First-principles data

r2SCAN+rVV10 predicts that AsGa3O7 (space group R3m) has a crystal density of 5.22 g/cm3, an energy relative to competing phases of 22 meV/atom and a crystal binding energy relative to isolated atoms of 4.80 eV atom⁻¹. r2SCAN predicts that TiTaMo (space group I4mm) has a crystal density of 10.75 g/cm3, an energy relative to competing phases of 65 meV/atom, a crystal binding energy relative to isolated atoms of 6.16 eV atom⁻¹ and an electronic density of states at the Fermi level N(E_F) of 1.36 per eV per atom. r2SCAN gives HgHfF6 (space group R-3) a crystal density of 6.29 g/cm3, an energy relative to competing phases of 44 meV/atom and a crystal binding energy relative to isolated atoms of 4.62 eV atom⁻¹. r2SCAN+rVV10 predicts that Zr2PbN (space group P63/mmc) has a crystal density of 9.46 g/cm3, an energy relative to competing phases of 44 meV/atom, a crystal binding energy relative to isolated atoms of 6.12 eV atom⁻¹ and an electronic density of states at the Fermi level N(E_F) of 0.44 per eV per atom. r2SCAN+rVV10 predicts that Hf2Sb3Te (space group P4mm) has a crystal density of 9.69 g/cm3, an energy relative to competing phases of 118 meV/atom, a crystal binding energy relative to isolated atoms of 4.55 eV atom⁻¹ and an electronic density of states at the Fermi level N(E_F) of 0.21 per eV per atom. r2SCAN gives PtSe (space group P42/mmc) a crystal density of 10.51 g/cm3, an energy relative to competing phases of 17 meV/atom and a crystal binding energy relative to isolated atoms of 4.48 eV atom⁻¹. r2SCAN predicts that AgGa3Mg6 (space group P21/m) has a crystal density of 4.03 g/cm3, an energy relative to competing phases of 46 meV/atom, a crystal binding energy relative to isolated atoms of 2.29 eV atom⁻¹ and an electronic density of states at the Fermi level N(E_F) of 0.33 per eV per atom. HSE06 gives Hf4PdC3 (space group R-3m) a crystal density of 12.56 g/cm3 and an energy relative to competing phases of 63 meV/atom. r2SCAN+rVV10 gives Ag2CdSe3SiTe (space group Cm) a crystal density of 5.63 g/cm3, an energy relative to competing phases of 62 meV/atom and a crystal binding energy relative to isolated atoms of 3.22 eV atom⁻¹. r2SCAN gives Ge2Rh2Sr (space group I4/mmm) a crystal density of 7.64 g/cm3, an energy relative to competing phases of -110 meV/atom, a crystal binding energy relative to isolated atoms of 4.94 eV atom⁻¹ and an electronic density of states at the Fermi level N(E_F) of 0.27 per eV per atom. r2SCAN gives LaLi8Mg48O64Sc7 (space group I4/mmm) a crystal density of 3.68 g/cm3, an energy relative to competing phases of 42 meV/atom and a crystal binding energy relative to isolated atoms of 5.41 eV atom⁻¹. r2SCAN gives AgIr2O6 (space group P-31m) a crystal density of 8.97 g/cm3, an energy relative to competing phases of 54 meV/atom, a crystal binding energy relative to isolated atoms of 4.43 eV atom⁻¹ and an electronic density of states at the Fermi level N(E_F) of 0.45 per eV per atom. r2SCAN+U gives TmMnO3 (space group Pnma) a crystal density of 8.20 g/cm3 and an energy relative to competing phases of 30 meV/atom. r2SCAN+U predicts that LuO4W (space group P2/c) has a crystal density of 9.93 g/cm3 and an energy relative to competing phases of 9 meV/atom. r2SCAN gives Co2RuSn2 (space group Pmma) a crystal density of 9.58 g/cm3, an energy relative to competing phases of 220 meV/atom, a crystal binding energy relative to isolated atoms of 4.30 eV atom⁻¹ and an electronic density of states at the Fermi level N(E_F) of 0.69 per eV per atom. r2SCAN predicts that Ru3Te8 (space group R-3) has a crystal density of 8.00 g/cm3, an energy relative to competing phases of 95 meV/atom, a crystal binding energy relative to isolated atoms of 3.60 eV atom⁻¹ and an electronic density of states at the Fermi level N(E_F) of 0.58 per eV per atom. r2SCAN gives MoN2Y (space group P-1) a crystal density of 7.38 g/cm3, an energy relative to competing phases of 139 meV/atom and a crystal binding energy relative to isolated atoms of 6.01 eV atom⁻¹. PBEsol gives Ga2MgN4Si (space group I-42m) a crystal density of 4.69 g/cm3 and an energy relative to competing phases of 28 meV/atom. r2SCAN predicts that Ga15Mg2Sr2 (space group R-3m) has a crystal density of 5.63 g/cm3, an energy relative to competing phases of 126 meV/atom, a crystal binding energy relative to isolated atoms of 2.79 eV atom⁻¹ and an electronic density of states at the Fermi level N(E_F) of 0.30 per eV per atom. r2SCAN gives In6Mg6Sr (space group Immm) a crystal density of 4.82 g/cm3, an energy relative to competing phases of 22 meV/atom, a crystal binding energy relative to isolated atoms of 2.27 eV atom⁻¹ and an electronic density of states at the Fermi level N(E_F) of 0.30 per eV per atom. r2SCAN predicts that CaNb2Ir2 (space group I4/mmm) has a crystal density of 9.84 g/cm3, an energy relative to competing phases of -8 meV/atom, a crystal binding energy relative to isolated atoms of 6.39 eV atom⁻¹ and an electronic density of states at the Fermi level N(E_F) of 0.53 per eV per atom. r2SCAN+rVV10 predicts that Cd4Ga2HgSe8 (space group P2) has a crystal density of 5.79 g/cm3, an energy relative to competing phases of 28 meV/atom and a crystal binding energy relative to isolated atoms of 2.89 eV atom⁻¹. r2SCAN predicts that LiBiGe3Te5 (space group R3m) has a crystal density of 6.22 g/cm3, an energy relative to competing phases of 59 meV/atom and a crystal binding energy relative to isolated atoms of 2.93 eV atom⁻¹. r2SCAN predicts that Os2Al3 (space group I4/mmm) has a crystal density of 11.21 g/cm3, an energy relative to competing phases of 12 meV/atom, a crystal binding energy relative to isolated atoms of 5.96 eV atom⁻¹ and an electronic density of states at the Fermi level N(E_F) of 0.29 per eV per atom.